crystal & symmetry & theory & electron–phonon resistivity ρ$_e$-ph at room temperature times mass density [μΩ cm g/cm³] \\
\hline
Sc$_5$TeS$_5$ & C2/m, monoclinic & derived from the Boltzmann equation for a metal (on r2SCAN's electron-phonon coupling, with PBEsol's spin-orbit correction) & 195.2 \\